Simulation summary

With r2SCAN with hybrid band edges, we obtain for amorphous Ta0.6Hf0.4O2.3 on GaN (remark: a learned potential made the glass; this method failed a lab check: barrier for electrons) a CBO (Ta<sub>0.6</sub>Hf<sub>0.4</sub>O<sub>2.3</sub> relative to GaN) of 1.561 eV. With r2SCAN with HSE06 band edges, we obtain for the GaN(0001)–TaB<sub>2</sub> interface (remark: this method failed its lab check) an electron barrier height of 1.60 eV and a hole barrier height of 1.56 eV. Calculations on ML ZrSe<sub>2</sub>/In(101) with r2SCAN+rVV10 with HSE06 band edges (remark: this method failed a lab check: a barrier's change between two contacts, against spectra) yield an electron barrier height of 0.204 eV and a hole barrier height of 0.838 eV. Calculations on a cubic ScAs(100)/cubic BeSe(100) Schottky contact with r2SCAN+rVV10 with HSE06 band edges (remark: this method failed a lab check: a barrier's change between two metals on one substrate) yield an electron barrier height of 2.39 eV and a hole barrier height of 0.95 eV. With r2SCAN+rVV10 with HSE06 band edges, we obtain for a TiSi<sub>2</sub>(111) (Fddd)/tetragonal NaMgAs(001) Schottky contact (remark: this method failed a lab check: a barrier's change between two metals on one substrate) an electron barrier height of 1.15 eV and a hole barrier height of 0.60 eV. With r2SCAN+rVV10 with HSE06 band edges, we obtain for the Sr-terminated SrHfO<sub>3</sub>(010) (orthorhombic perovskite type)/Ir(001) interface an electron barrier height of 2.52 eV. With r2SCAN with HSE06 band edges, we obtain for the AlP(110)–Ni<sub>2</sub>Si interface (remark: this method failed a lab check: a barrier's change between two contacts on one III–V crystal; this method failed a lab check: a barrier's change between two nitrides or other such compounds on Si or Ge) an electron barrier height of 0.56 eV and a hole barrier height of 1.69 eV. With r2SCAN+rVV10 with HSE06 band edges, we obtain for a B2 HoMg(110)/cubic Y<sub>2</sub>O<sub>3</sub>(110) Schottky contact (remark: this method failed a lab check: a barrier's change between two metals on one substrate; 4f levels left out) an electron barrier height of 0.88 eV and a hole barrier height of 4.80 eV. With r2SCAN+rVV10 with HSE06 band edges, we obtain for R-3m PtTe(0001) on P3121 Te(10-10) (remark: this method failed a lab check: a barrier's change between two metals on one substrate) an electron barrier height of 0.43 eV and a hole barrier height of -0.01 eV. With r2SCAN with HSE06 band edges, we obtain for the InAlAs<sub>2</sub>(001)–Sb interface (remark: this method failed a lab check: a barrier's change between two contacts on one III–V crystal; this method failed a lab check: a barrier's change between two nitrides or other such compounds on Si or Ge) an electron barrier height of 0.38 eV and a hole barrier height of 0.98 eV. With r2SCAN with hybrid band edges, we obtain for amorphous Sr0.7Mg0.3O1 on GaN (remark: a learned potential made the glass; this method failed a lab check: barrier for electrons) a CBO (Sr<sub>0.7</sub>Mg<sub>0.3</sub>O<sub>1</sub> relative to GaN) of 1.192 eV. With r2SCAN, we obtain for Se substituting for Si at the NiSi(100)/Si(111) interface (sheet concentration of 1.3×10¹⁴ atoms/cm²) (remark: an idealized interface; this method failed its lab check) an n-type SBH of 0.28 eV and a p-type Schottky barrier height of 0.49 eV. Calculations on the LiGaO<sub>2</sub>(010) (β-NaFeO2 type)/Pt(001) interface with r2SCAN+rVV10 with HSE06 band edges yield an electron barrier height of 2.08 eV. Calculations on amorphous CaO on Si<sub>3</sub>Ge with r2SCAN with hybrid band edges (remark: a learned potential made the glass; this method failed its lab check) yield a CBO (CaO relative to Si<sub>3</sub>Ge) of 1.379 eV and a VBO (barrier for holes) of 2.473 eV. Calculations on a L10 MnPt(110)/orthorhombic Sr<sub>2</sub>PdO<sub>3</sub>(001) Schottky contact with r2SCAN+rVV10 with HSE06 band edges (remark: this method failed a lab check: a barrier's change between two metals on one substrate) yield an electron barrier height of 0.45 eV and a hole barrier height of 1.58 eV. With r2SCAN with HSE06 band edges, we obtain for the CdZnTe<sub>2</sub>(001)–V<sub>2</sub>AlC interface (remark: this method failed its lab check) an electron barrier height of 0.90 eV and a hole barrier height of 0.58 eV. Calculations on P63/mmc Zr(10-11) on I41/amd HfSiO4(100) with r2SCAN+rVV10 with HSE06 band edges (remark: this method failed a lab check: a barrier's change between two metals on one substrate) yield an electron barrier height of 1.84 eV and a hole barrier height of 5.45 eV. With r2SCAN+rVV10 with HSE06 band edges, we obtain for monolayer α-In2Se3 (tetrahedral In down) on Au(111) (remark: this method failed a lab check: a barrier's change between two contacts, against spectra) an electron barrier height of 0.51 eV and a hole barrier height of 1.028 eV. Calculations on C49-TiSi2 on ZnO(10-10) with r2SCAN with HSE06 band edges (remark: this method failed its lab check) yield an electron barrier height of -0.37 eV and a hole barrier height of 2.86 eV. With r2SCAN with hybrid band edges, we obtain for amorphous Ho<sub>0.8</sub>Zr<sub>0.2</sub>O<sub>1.37</sub>N<sub>0.15</sub> on GaN (remark: a learned potential made the glass; this method failed a lab check: barrier for electrons; 4f levels left out) a CBO (Ho<sub>0.8</sub>Zr<sub>0.2</sub>O<sub>1.37</sub>N<sub>0.15</sub> relative to GaN) of 1.427 eV. Calculations on TiH2 on 4H-SiC(000-1) with r2SCAN with HSE06 band edges (remark: this method failed its lab check) yield an electron barrier height of 0.31 eV and a hole barrier height of 2.82 eV. Calculations on an orthorhombic ScGe<sub>2</sub>(010)/orthorhombic Sb<sub>2</sub>S<sub>3</sub>(100) Schottky contact with r2SCAN+rVV10 with HSE06 band edges (remark: this method failed a lab check: a barrier's change between two metals on one substrate) yield an electron barrier height of 0.17 eV and a hole barrier height of 1.61 eV. Calculations on HfSi on Si(001), with segregated In with r2SCAN with HSE06 band edges (remark: this method failed its lab check) yield an electron barrier height of 0.50 eV and a hole barrier height of 0.61 eV. Calculations on Nb3Pb on AlN(000-1) with r2SCAN with HSE06 band edges (remark: this method failed its lab check) yield an electron barrier height of 1.89 eV and a hole barrier height of 3.72 eV. With r2SCAN with HSE06 band edges, we obtain for the 3C-SiC(110)–TiNi<sub>3</sub> interface (remark: this method failed its lab check) an electron barrier height of 0.61 eV and a hole barrier height of 1.62 eV. Calculations on a tetragonal FePt(001)/orthorhombic MoO<sub>3</sub>(100) Schottky contact with r2SCAN+rVV10 with HSE06 band edges (remark: this method failed a lab check: a barrier's change between two metals on one substrate) yield an electron barrier height of 0.28 eV and a hole barrier height of 2.92 eV. With r2SCAN with HSE06 band edges, we obtain for the CdS(0001)–LaGa<sub>2</sub> interface (remark: this method failed its lab check) an electron barrier height of -0.81 eV and a hole barrier height of 2.98 eV. Calculations on P42/mnm MoO2(100) on R-3c Cr2O3(01-12) with r2SCAN+rVV10 with HSE06 band edges (remark: this method failed a lab check: a barrier's change between two metals on one substrate) yield an electron barrier height of 1.72 eV and a hole barrier height of 2.82 eV. Calculations on a trigonal Ta<sub>2</sub>C(01-11)/perovskite YScO<sub>3</sub>(001) Schottky contact with r2SCAN+rVV10 with HSE06 band edges (remark: this method failed a lab check: a barrier's change between two metals on one substrate) yield an electron barrier height of 2.41 eV and a hole barrier height of 3.90 eV. Calculations on the Ga<sub>2</sub>AsP(001)–MoIr<sub>3</sub> interface with r2SCAN with HSE06 band edges (remark: this method failed its lab check) yield an electron barrier height of 0.91 eV and a hole barrier height of 0.89 eV. Calculations on TaSi2 on Si(110), with segregated Li with r2SCAN with HSE06 band edges (remark: this method failed its lab check) yield an electron barrier height of 0.29 eV and a hole barrier height of 0.83 eV. Calculations on Fddd TiSi2(111) on Fm-3m NiO(100) with r2SCAN+rVV10 with HSE06 band edges (remark: this method failed a lab check: a barrier's change between two metals on one substrate) yield an electron barrier height of 2.34 eV and a hole barrier height of 2.29 eV.